{"compound": "Cl5FeW", "space_group": "C2/c", "method": "r²SCAN+U+rVV10", "number of 3d electrons per iron atom in filled states": 6.2, "DOS-weighted average of E − E_VBM over occupied Fe 3d states [eV]": -3.76, "number of 5d electrons per tungsten atom in filled states": 4.4, "DOS-weighted average of E − E_VBM over occupied W 5d states [eV]": -2.77, "number of 3p electrons per chlorine atom in filled states": 5.5, "DOS-weighted average of E − E_VBM over occupied Cl 3p states [eV]": -3.15}
{"compound": "Mg12Sn7Sr2", "space_group": "P-3", "method": "r²SCAN", "elastic stiffness constant C15 [GPa]": 2.1}